Calculated properties

At the PET-OMat-S (machine-learned potential) level, Cd3In4 (R-3m) (remark: doubtful: it relaxed to a cell whose proportions differ from the given one's by over 8%) shows a lowest optical-branch frequency at the BZ center (negative for an imaginary mode) of 29.84 cm^-1.
According to SevenNet-l3i5 (machine-learned potential), AlIn4As4Sb (Imm2) has a lowest optical-branch frequency at the BZ center (negative for an imaginary mode) of 34.71 cm^-1.
According to r2SCAN, CuFe2Ca2 (Immm) (remark: not the ground state) has a lowest optical-branch frequency at the BZ center (negative for an imaginary mode) of 92.18 cm^-1.
At the MACE-MPA-0 (machine-learned potential) level, ZrRu2Si3 (I4/mmm) shows a lowest optical-branch frequency at the BZ center (negative for an imaginary mode) of 41.12 cm^-1.
At the PBEsol level, CuY3O6 (P-1) shows a lowest optical-branch frequency at the BZ center (negative for an imaginary mode) of 92.23 cm^-1.
According to EAM (force field), WPt4 (I4/m) has a lowest optical-branch frequency at the BZ center (negative for an imaginary mode) of 86.01 cm^-1.
At the MACE-MPA-0 (machine-learned potential) level, CuGe2SSe2 (Imm2) shows a lowest optical-branch frequency at the BZ center (negative for an imaginary mode) of -112.7 cm^-1.
According to PBEsol, H4MnP3NS6 (R3) has a lowest optical-branch frequency at the BZ center (negative for an imaginary mode) of 86.83 cm^-1.
At the MACE-MPA-0 (machine-learned potential) level, MoFe3Te4 (P-43m) shows a lowest optical-branch frequency at the BZ center (negative for an imaginary mode) of 21.15 cm^-1.
According to MACE-MPA-0 (machine-learned potential), ordered Rb0.5K2.5As (P3m1) has a lowest optical-branch frequency at the BZ center (negative for an imaginary mode) of 46.98 cm^-1.
According to PBEsol, hcp Cu (P63/mmc) (+4.5% biaxial strain in the (0001) plane) has a lowest optical-branch frequency at the BZ center (negative for an imaginary mode) of 124.7 cm^-1.
According to PBEsol, ReUB3 (P63/mmc) (+2.4% uniaxial strain along [11-20], other dimensions held) has a lowest optical-branch frequency at the BZ center (negative for an imaginary mode) of 121.0 cm^-1.
At the PET-OMat-S (machine-learned potential) level, Hf2ZrNi4Ge2Si2 (Immm) shows a lowest optical-branch frequency at the BZ center (negative for an imaginary mode) of 82.66 cm^-1.
At the r2SCAN level, RhRbCsCl4Br2 (I-4m2) shows a lowest optical-branch frequency at the BZ center (negative for an imaginary mode) of -79.46 cm^-1.
According to HSE06, HfZr4Zn5 (P4/mmm) has a lowest optical-branch frequency at the BZ center (negative for an imaginary mode) of 60.53 cm^-1.
According to HSE06, NiPt2Nb (I4/mmm) has a lowest optical-branch frequency at the BZ center (negative for an imaginary mode) of 119.8 cm^-1.